DFT results

## orthorhombic Li2CoCrO4 in Imma, No. 74
PBEsol+DMFT at 600 K results
magnetic ions' share of the states at the poorer edge of that gap: 7 %

## trigonal CoAs2O6 in P-31m, No. 162, double counting: following, kelvin: 600
PBEsol+DMFT at 600 K results
magnetic ions' share of the states at the poorer edge of that gap: 19 %